When VZr2N3 (I4/mmm) is calculated with GGA-PBE, the resistivity times mean free path, ρλ (mean over directions) is 10.53 10⁻¹⁶ Ω m², the resistivity times mean free path, ρλ (in the basal plane) is 8.049 10⁻¹⁶ Ω m² and the resistivity times mean free path, ρλ (along c) is 27.36 10⁻¹⁶ Ω m².
When Co2TlSe2 (I4/mmm) is calculated with GGA-PBEsol, the resistivity times mean free path, ρλ (mean over directions) is 14.88 10⁻¹⁶ Ω m², the resistivity times mean free path, ρλ (in the basal plane) is 11.68 10⁻¹⁶ Ω m² and the resistivity times mean free path, ρλ (along c) is 32.92 10⁻¹⁶ Ω m².
We ran GGA-PBE on Ni3Cu (I4/mmm) and found that its resistivity times mean free path, ρλ (mean over directions) is 7.929 10⁻¹⁶ Ω m², its resistivity times mean free path, ρλ (in the basal plane) is 7.498 10⁻¹⁶ Ω m² and its resistivity times mean free path, ρλ (along c) is 8.961 10⁻¹⁶ Ω m².
We ran PBE+D3(BJ) on ZrTe₂ (P3̄m1, No. 164) and found that its resistivity times mean free path, ρλ (mean over directions) is 28.36 10⁻¹⁶ Ω m², its resistivity times mean free path, ρλ (in the basal plane) is 22.25 10⁻¹⁶ Ω m², its resistivity times mean free path, ρλ (along c) is 62.93 10⁻¹⁶ Ω m², its Poisson's ratio (Hill average) is 0.198, its longitudinal speed of sound in a polycrystal is 3.175 km/s and its transverse speed of sound in a polycrystal is 1.947 km/s.
We ran GGA-PBE on PdNi2 (Immm) (remark: doubtful) and found that its resistivity times mean free path, ρλ (mean over directions) is 4.852 10⁻¹⁶ Ω m².
When InCuGa₂ (P4/mmm, No. 123) is calculated with GGA-PBEsol, the resistivity times mean free path, ρλ (mean over directions) is 5.972 10⁻¹⁶ Ω m², the resistivity times mean free path, ρλ (in the basal plane) is 6.122 10⁻¹⁶ Ω m², the resistivity times mean free path, ρλ (along c) is 5.692 10⁻¹⁶ Ω m² and the Poisson's ratio (Hill average) is 0.474.
We ran GGA-PBEsol on In₄Pt (Im3̄m, No. 229) and found that its resistivity times mean free path, ρλ (mean over directions) is 9.038 10⁻¹⁶ Ω m², its Poisson's ratio (Hill average) is 0.302, its longitudinal speed of sound in a polycrystal is 3.581 km/s, its transverse speed of sound in a polycrystal is 1.907 km/s and its elastic Debye temperature is 217.7 K.
When Nb₂VCN₂ (P3̄m1, No. 164) is calculated with GGA-PBE, the resistivity times mean free path, ρλ (mean over directions) is 6.884 10⁻¹⁶ Ω m², the resistivity times mean free path, ρλ (in the basal plane) is 6.671 10⁻¹⁶ Ω m² and the resistivity times mean free path, ρλ (along c) is 7.353 10⁻¹⁶ Ω m².